DFT results

r²SCAN run on V3Sn5O12F (P63/m, hexagonal) finished: density = 4.77 g/cm^3, E_hull (compound itself excluded from the hull) = 143 meV atom⁻¹, cohesive energy = 5.09 eV atom⁻¹